Crystal  Symmetry  Theory  E_form [eV per atom]
Ir3Co5Ti8  I4/mmm, tetragonal  PBEsol  -0.58